First-principles data

* metathesis reaction BBr3 + Al(C2H5)3 → BBr2CH2CH3 + Al(C2H5)2Br in the gas phase: transition-state theory with Eckart tunneling on PW6B95-D3(BJ)//ωB97X-D3(BJ) (remark: not checked against measurements; overstated, as the saddle lies below the reactants) base-10 logarithm of the limiting high-pressure rate constant k∞ in cm³ molecule⁻¹ s⁻¹ at 100 °C -15.0, base-10 logarithm of the limiting high-pressure rate constant k∞ in cm³ molecule⁻¹ s⁻¹ at 200 °C -15.1, base-10 logarithm of the limiting high-pressure rate constant k∞ in cm³ molecule⁻¹ s⁻¹ at 300 °C -15.2, base-10 logarithm of the limiting high-pressure rate constant k∞ in cm³ molecule⁻¹ s⁻¹ at 400 °C -15.2